Computed values

[r2SCAN] a-In–Ga–Zn–O with cation ratio In:Ga:Zn = 5:1:3, Zn atom (bonded to 4 O; 3.68 Å from the defect) at interstitial H (charge -1; as H on metal; nearest metals Zn at 1.7 Å, In at 1.9 Å, Zn at 2.6 Å, In at 3.2 Å and In at 3.3 Å) (remark: not checked against measurements; a learned potential made the glass; usually not the lowest form at this charge; includes a lasting rearrangement of the glass; without the cell's charged background, about 0.2 eV higher per unit of positive charge; with the core hole its sign may differ): ΔE_B(Zn 1s, initial state) with respect to the pristine-film Zn average = -0.17 eV, initial-state zinc 1s core-electron binding energy minus that of the same atom without the defect = -0.34 eV
[r2SCAN+rVV10] free-standing (100) film of body-centred-tetragonal ZnO, space group P42/mnm, 6 cation layers thick, Miller indices referred to a 5.5 × 5.5 × 3.3 Å cell, 2×1 surface cell, 2 H2O adsorbed per 36 Å² cell on each surface (remark: not checked against measurements): cation interlayer relaxation Δd_1,2 vs. bulk (counted from the surface inward, top and bottom averaged) = 1.7 %, cation interlayer relaxation Δd_2,3 vs. bulk (counted from the surface inward, top and bottom averaged) = 0.5 %, cation interlayer relaxation Δd_3,4 vs. bulk (counted from the surface inward, top and bottom averaged) = 0.2 %
[DD-RSH-CAM] B-tantala, B replacing O (BO), 8f site, 2-fold Ta coordination, ⟨d⟩ = 1.92 Å (remark: an unsure finite-size correction): (3+/5+) charge transition level above the VBM = 4.21 eV, (3+/5+) charge transition level below the CBM = 1.43 eV
[PW6B95-D3(BJ)//ωB97X-D3(BJ)] gas-phase reaction Ta(CH3)3Cl2 + CH3SH → Ta(CH3S)(CH3)3Cl + HCl (remark: the same calculation in ωB97M-V missed its lab check on transition metals' reaction enthalpies): Δ_rH(298 K) = 60.7 kJ/mol